According to PET-OMat-S (machine-learned potential), Ni2HfAs2 (P-3m1, no. 164) has a lowest zone-center optical phonon frequency (negative if imaginary) of 91.82 cm-1.

According to r2SCAN+rVV10, TiPtNiZn (I-4m2, no. 119) has a density of electronic states g(E) within roughly 0.2 eV on either side of the Fermi level of 0.428 states/eV per atom and an average vF of 1.934 10⁵ m/s.

At the revTPSS level, K2TlIn3Br6 (C2, no. 5) (remark: doubtful: it includes the strain energy of another functional's geometry) shows a ΔEf of -1.07 eV/atom.

At the r2SCAN level, BeMg3SeTeS2 (Cm, no. 8) shows a lowest zone-center optical phonon frequency (negative if imaginary) of 65.41 cm-1, an average ε∞ of 4.578 and an orientationally averaged refractive index in the long-wavelength limit of 2.139.

At the r2SCAN+SOC level, PtPdSi4 (P4/mmm, no. 123) shows a V/N of 16.0 A^3/atom.

At the r2SCAN level, SnGe3STe3 (Pm, no. 6) shows a θD from the mean sound velocity of 202.2 K.

At the r2SCAN level, cubic antiperovskite Mn3InN shows a calculated band-gap energy of 0.00 eV.

At the PBEsol level, Zn2Sn2S3Se (Cm, no. 8) shows a mean distance between the zinc site and the 6 closest atoms of 2.769 Å.

At the MS-B86bl level, YScSe2 (R-3m, no. 166) shows a density of electronic states g(E) within roughly 0.2 eV on either side of the Fermi level of 0.567 states/eV per atom and an average vF of 6.217 10⁵ m/s.

According to PBEsol, Mo2PtRh (Pmm2, no. 25) has a V/N of 14.5 A^3/atom.

At the LDA level, NaYOsH6 (F-43m) (at 4 GPa) shows an average ε∞ of 5.521, an orientationally averaged refractive index in the long-wavelength limit of 2.350 and an extraordinary minus ordinary refractive index of 0.000.

According to PBEsol, CoPt5 (P-62m, no. 189) (remark: without LO-TO splitting) has a highest optical phonon frequency at Γ of 192 cm-1.